ion-pair production in the gas phase (e + SiH₂(NCO) → SiH₂⁺ + NCO⁻ + e) | PBE0-D3(BJ)//ωB97X-D3(BJ) (remark: not checked against measurements) | minimum energy thermochemically required for the reaction at 0 K: 9.70 eV
NiSi (nickel monosilicide) (Pnma, orthorhombic), interstitial phosphorus, P pushes one Ni aside and takes its lattice position, PH₃/H₂ atmosphere at 1 bar of each gas, barring compound formation | PBEsol on rescaled r²SCAN geometries (remark: not checked against measurements) | log10 of the phosphorus solubility (atoms per host atom) at 100 °C: -32.9 | log10 of the phosphorus solubility (atoms per host atom) at 400 °C: -18.1 | log10 of the phosphorus solubility (atoms per host atom) at 800 °C: -11.0
β-Si₃N₄(0001) with 6.0 OH/nm² and 6.0 NH/nm², bis(ethylcyclopentadienyl)ruthenium adsorbed on a full inhibitor layer of (dimethylamino)trimethylsilane (bound by SiMe3(NMe2) + H* → SiC3H9* + C2H7N; 2.0 per nm²), less one molecule per cell,, 1.50 nm² of surface per supercell | HSE06-D3(BJ)//r²SCAN+rVV10 (remark: not checked against measurements; the slab has a lower form) | molecular E_ads, negative for exothermic adsorption: -1.17 eV
CH₂CHCHCHCHCH/Cu(111) | rev-vdW-DF2 (remark: this method missed its lab check) | reaction energy of formation from gaseous CH₄ and gaseous H₂: 6.89 eV